DFT results

Task: estimate the r²SCAN result for CaHfIr (No. 129).
Answer: density ρ 9.31 g/cm3, energy relative to competing phases 27 meV/atom, cohesion energy 5.86 eV atom⁻¹ and density of states at the Fermi level 1.02 per eV per atom